First-principles data

Ti2NbMn3 in P4/mmm, Ta substituting for Ti, 1 in 8 by MACE-MPA-0 (machine-learned potential) -> ΔE$_{sub}$ -0.13 eV
rhombohedral NdOF, (11-20) surface plane, 3.9 Å film by SOGGA -> electron affinity 2.93 eV
SrBiAs in Cmcm by r2SCAN (remark: doubtful) -> density of states within about 0.4 eV of the Fermi energy 0.334 states/eV per atom
K$_2$HgGeSe$_4$ in I-42m, (100) surface plane, 7.9 Å film by vdW-DF3-opt1 -> electron affinity 3.72 eV
Sr$_2$Ir$_2$CuSi$_3$ in Amm2, neutral antisite Cu on the Si sublattice ($\mathrm{Cu_{Si}}$) (next to 4 Ir and 1 Si), 32-atom cell, from the pure elements by r2SCAN -> formation enthalpy 2.02 eV
monoclinic Zr2TiRuN4 in P2_1/m, neutral v_N (next to 3 Ti and 3 Zr), supercell of 32 atoms by r2SCAN -> density of states within about 0.4 eV of the Fermi energy 0.301 states/eV per atom
Ba2LaHfO6 in C2/m by HISS -> density of states within about 0.4 eV of the Fermi energy 0.773 states/eV per atom
TaW$_7$ in P-4m2, Zr replacing Ta ($\mathrm{Zr_{Ta}}$), 1 in 4 by r2SCAN+SOC -> density of states within about 0.4 eV of the Fermi energy 0.497 states/eV per atom
La$_2$AgIn$_3$ in P3m1 by PBEsol -> density of states within about 0.4 eV of the Fermi energy 0.457 states/eV per atom
AlB2-type NbB2 in P6/mmm, Br substituting for B, 1 in 16 by r2SCAN -> density of states within about 0.4 eV of the Fermi energy 0.330 states/eV per atom
HfTi$_2$GeO$_8$ in Pm, neutral vacancy on the O sublattice ($\mathrm{V_{O}}$) (site 7 of 8), 24-atom cell by HSE06 -> calculated width of the largest electronic gap close to E$_F$ 3.219 eV, calculated electronic gap between occupied and empty levels 1.646 eV
Zr$_4$GaSb in P4/mcc, neutral interstitial H ($\mathrm{H_{i}}$), 24-atom cell by PBEsol -> density of states within about 0.4 eV of the Fermi energy 0.629 states/eV per atom
LaCu$_3$Ge$_2$ in P6$_3$/mmc, Ga replacing Ge ($\mathrm{Ga_{Ge}}$), 1 in 12 by r2SCAN -> lattice parameter a 4.116 Å, c-axis length 14.12 Å, average of the 10 shortest interatomic distances from the doping site 2.765 Å, volume change per atom 0.063 %
La2Rh3GaSi4 in P-4m2, neutral Si interstitial, 30-atom cell by HSE06 -> density of states within about 0.4 eV of the Fermi energy 0.356 states/eV per atom
La2Cu3Ga4Al in P-4m2, Y substituting for La, 1 in 8 by HISS -> density of states within about 0.4 eV of the Fermi energy 0.345 states/eV per atom
Au2Cu3InSn6 in R-3, neutral Au-on-Cu antisite (next to 1 Au, 1 In and 6 Sn), 24-atom cell by optPBE-vdW -> density of states within about 0.4 eV of the Fermi energy 0.382 states/eV per atom
CoAu$_2$In$_2$ in P3m1, Cu replacing Au ($\mathrm{Cu_{Au}}$) (11-fold site), 1 in 12 by HSEsol -> density of states within about 0.4 eV of the Fermi energy 0.241 states/eV per atom, spin polarization near the Fermi level -18.49 %, net spin magnetic moment per cell 11.79 μ_B, highest spin magnetic moment among all atomic sites 2.030 μ_B
ordered In$_{0.5}$Ga$_{0.5}$Bi in I-42d, (110) surface plane, 6.9 Å film by r2SCAN -> ionization energy 4.34 eV
Rh4P4SeS3 in R3 by PBEsol -> hole effective mass m$_h$* harmonically averaged over directions 0.413 m_0, median energy of optical excitations 3.284 eV, excess enthalpy over a mechanical mixture of P213 RhPSe and P213 RhPS 10.90 meV/atom
ZrIrCu in Cmcm, (100) surface plane, 8.4 Å film by HSE06 (remark: doubtful: it includes the strain energy of another functional's geometry) -> surface formation energy 2.04 J m-2
Ti2SnN in R3m, (11-20) surface, 9.2 Å film by HSE06 (remark: doubtful: it includes the strain energy of another functional's geometry) -> surface formation energy 1.45 J m-2
KMg$_4$Sb$_3$ in P4/mmm, neutral vacancy on the Sb sublattice ($\mathrm{V_{Sb}}$) (8-fold site), 32-atom cell, from the pure elements by LDA (remark: doubtful: it includes the strain energy of another functional's geometry) -> formation enthalpy 2.73 eV
ScPdAu4, (010) film, about 9 Å thick (on the ordered crystal's own axes), with Ag for the outermost Au by PBEsol -> average distance from each atom to its closest neighbor 2.801 Å, thickness d from the bottommost to the topmost atom 7.234 Å, distance from a substituted site to the nearest host atom in the film 2.798 Å
La$_3$InO in R-3m, Si replacing In ($\mathrm{Si_{In}}$), 1 in 7 by HSE06 -> ΔE$_{sub}$ 0.68 eV